DFT results

Task: estimate the r2SCAN molecular dynamics result for the recoil ejection of O from the surface of clean Al(111) surface after addition of 3.6 O/nm² (kick along the outward normal to the O atom, which has 3 O-Al bonds to the surface and is outermost, 0.83 nm² cell at 0 K) (remark: not checked against measurements).
Answer: outward kinetic energy left to the O once it has escaped (estimated after a recoil of 9.299 eV) 0.04 eV and outward kinetic energy left to the O once it has escaped (estimated after a recoil of 11.44 eV) 2.74 eV

Task: estimate the r2SCAN molecular dynamics result for the recoil ejection of O from the surface of bare anatase TiO2(001) (kick along the outward normal to the O atom, which has 2 O-Ti bonds to the surface and lies 0.01 Å below the highest atom, 1.28 nm² cell at 0 K) (remark: not checked against measurements).
Answer: outward kinetic energy left to the O once it has escaped (estimated after a recoil of 10.17 eV) 0.29 eV and outward kinetic energy left to the O once it has escaped (estimated after a recoil of 12.44 eV) 2.93 eV